amorphous In-Ga-O with In:Ga = 1:2, O atom (bonded to 3 In; 3.09 Å from the defect) at interstitial H (charge +1; as a hydroxyl; nearest metals Ga at 2.3 Å, Ga at 2.4 Å, In at 2.5 Å, Ga at 3.0 Å and In at 3.0 Å) by DFT-r2SCAN (remark: not checked against measurements; a learned potential made the glass; without the cell's charged background, about 0.2 eV higher per unit of positive charge; with the core hole its sign may differ) -> O 1s BE shift (initial state only) vs. mean O BE of the defect-free film -0.34 eV, O 1s binding energy shift without final-state effects, relative to the same atom in the absence of the defect 0.07 eV